Q: What does DFT (r2SCAN) give for Y9N11 (yttrium nitride) (space group P4/mmm, No. 123)?
A: The volumetric mass density is 5.14 g/cm^3, the ΔE vs. competing phases is 64 meV per atom and the atomisation energy per atom is 6.19 eV atom⁻¹.